DFT results

At the AM05 level, Ni3Ag6In2 (C2/m) shows a calculated energy gap of 0.00 eV. According to HSE06+D3, LaFCl2 (R3m) (+0.5% uniaxial strain along [1-100]) has a calculated energy gap of 5.97 eV. According to HSE06, an isolated sheet of Mo₂S₂SeTe (biaxial in-plane strain ε = +0.8%) has a calculated energy gap of 1.82 eV. According to HSE06, WTi₂Si₃C₆ (P3m1) has a calculated energy gap of 0.00 eV. According to HSE06+D3(BJ), VWNb₂S₈ (Pmm2) has a calculated energy gap of 0.00 eV. At the DD-RSH-CAM level, C₁₄H₁₆Cl₂N₂O₆ (P1̄) (at 1.5 GPa) shows a calculated energy gap of 4.08 eV. According to HSE03+SOC, ZrPt3Ge2Si2 (Pm) (on the lattice of ZrNi3Ge2Si2) has a calculated energy gap of 0.00 eV. At the PBEsol level, Al₂CuNiRu (P3m1) (at 3 GPa) shows a calculated energy gap of 0.00 eV. At the PBEsol level, Al₅As₂Sb₃ (R3̄m) (+1% [0001] uniaxial strain) shows a calculated energy gap of 0.00 eV. According to N12, CaPb3Ge2O8 (C2) (+0.5% uniaxial strain along [010]) has a calculated energy gap of 3.09 eV. At the r2SCAN+rVV10 level, ZnHg₃S₂Se₂ (Cmm2) (-3% [100] uniaxial strain) shows a calculated energy gap of 0.00 eV. According to HSE06, C₁₄H₂₄N₂NiO₁₅P₄ (C2/c) (at 0.5 GPa) has a calculated energy gap of 4.08 eV. At the HSE06 level, Co₂CuFeLa₄Ge₈ (Cm) (at 2.5 GPa) shows a calculated energy gap of 0.00 eV. According to HSE06, PbTlGeO₃F (P6̄m2) (at 10 GPa) has a calculated energy gap of 2.70 eV. At the HSE06+D3(BJ) level, Bi₂SbTe₃ (P3̄m1) shows a calculated energy gap of 0.00 eV. At the LDA+SOC level, Al₆Pd (P4/mmm) shows a calculated energy gap of 0.00 eV. According to N12, SmHO₂ (P2₁/m) has a calculated energy gap of 0.00 eV. According to HSE06+D3, C₄F₆ (R3̄m) (at 4.5 GPa) has a calculated energy gap of 7.43 eV. According to PBEsol, Ga₃Np (P4/mmm) (+0.75% [110] uniaxial strain) (remark: not the ground state) has a calculated energy gap of 0.00 eV. At the PBEsol level, Zn₆STe₅ (C2/m) shows a calculated energy gap of 0.00 eV. At the HSE12s level, InLuSr₂Te₄ (P2/m) (at 3 GPa) shows a calculated energy gap of 0.00 eV. At the optPBE-vdW level, Ga₆NiSr (P4/mmm) shows a calculated energy gap of 0.00 eV. According to HSE12s, V₂PtS₆ (C2/m) has a calculated energy gap of 0.00 eV. According to TASK, NiAs-type MgTe (ε_biax = +3% in the (0001) plane) has a calculated energy gap of 2.57 eV. As measured, unstrained MgTe (phase not stated) has a band gap of 3.49 eV.